Calculations on a bismuth dopant on a scandium site (Bi(Sc)) (next to 1 C, 1 N and 4 O) in Sc₄CNO₂ (space group I4/mmm) (1 out of 16) with r²SCAN yield a lattice constant a of 4.577 angstrom, a lattice constant c of 9.120 angstrom, a mean dopant-site bond length (CN = 6) of 2.517 angstrom and a ΔV_atom/V_atom of 4.179 %.
With GGA-PBEsol, we obtain for TaCrB₂ (space group Pm) a volume per atom of 9.7 Å³ per atom.
Calculations on the (112̄0) facet of CsCrSe₂ (space group R3̄m) (5.8 Å thick film) with r²SCAN yield a net magnetization of 0.75 μB/atom.
Calculations on the (112̄0) facet of MgSc₄AgZn₂ (space group R3̄m) (7.2 Å thick film) with r²SCAN yield a surface energy of 1.32 J m⁻².
Calculations on Cl substituting for O (site 11 of 12) in Fe9Al15O32 (space group C2/m) (1 in 32) with r2SCAN+rVV10 (remark: not the ground state) yield a DOS within ~0.4 eV of EF of 0.166 states/eV per atom, a spin polarisation near the Fermi level of -100 %, a net spin magnetisation per cell of 36 μB and a maximum local spin moment of 3.614 μB.
Calculations on a sheet of SiAsS (space group P1̄) (layer count 2) with HLE17 yield a CBM effective mass of 0.45 m_0.
With GGA-PBEsol, we obtain for the (010) surface of CdHg2Te3 (space group Cc) (20.7 Å film) a theoretical bandgap energy of 0.29 eV.
With r²SCAN, we obtain for PtNiC6N6 (space group Fm-3m) a maximum local spin moment of 1.684 μB.
Calculations on a manganese dopant on a nickel site (Mn(Ni)) in MgNiO₂ (space group Pmmm) (1 out of 8) with r²SCAN yield a ΔE_sub of -1.36 eV.
Calculations on a neutral sulfur-site vacancy (V(S)) (site 5 of 5) in W₂Sn₂S₇Se (space group Cm) (36-atom supercell, elemental reference states) with PET-OMat-S (machine-learned potential) yield an E_f of 1.37 eV.
Calculations on an arsenic dopant on a tin site (As(Sn)) in ordered Ta₀.₅Nb₀.₅Sn₂ (space group I4/mcm) (1 out of 16) with r2SCAN-L yield a DOS within ~0.4 eV of EF of 0.549 states/eV per atom.
Calculations on ordered CaAl₁.₅Ga₂.₅ (space group C222) with MS-PBEl yield a DOS within ~0.4 eV of EF of 0.292 states/eV per atom.